| Crystal | Case | Method | Remark | ⁶⁷Zn quadrupole coupling constant (C_Q) [MHz] | Electric-field-gradient (EFG) asymmetry η |
|---|---|---|---|---|---|
| amorphous phase of In-Ga-Zn-O with 1:3:6 cation stoichiometry | Zn atom (bonded to 4 O; 3.31 Å from the defect) at an O vacancy (charge 0; the missing O was bonded to 2 Ga and 2 Zn; nearest metals Ga at 1.4 Å, Ga at 1.6 Å, Zn at 2.1 Å, Zn at 2.5 Å and Zn at 3.3 Å) | r2SCAN | such values missed their lab check; a learned potential made the glass | -17.0 | 0.75 |